DFT results

Ba2RhIrGa6 (space group C2/m) by r2SCAN meta-GGA → N(E<sub>F</sub>) including spin-orbit coupling 0.27 per eV per atom
thallium(I) borohydride (TlBH<sub>4</sub>) (space group No. 44) by r2SCAN+SOC → spin splitting of the valence band 0.00 meV, spin-splitting energy ΔE (CB) 380 meV
CH6N6O (space group P21/c) by r2SCAN+rVV10 → average QTAIM charge of C 1.85 e, average QTAIM charge of H 0.48 e, average QTAIM charge of O -1.29 e, average QTAIM charge of N -0.57 e
Sc<sub>2</sub>Pt<sub>5</sub>Ga (space group No. 55) by r2SCAN meta-GGA → interband part of Im ε(ω) at a photon energy of 0.5 eV 39, interband part of Im ε(ω) at a photon energy of 0.75 eV 25, interband part of Im ε(ω) at a photon energy of 1 eV 19, interband part of Im ε(ω) at a photon energy of 1.25 eV 21, interband part of Im ε(ω) at a photon energy of 1.5 eV 26, interband part of Im ε(ω) at a photon energy of 2 eV 36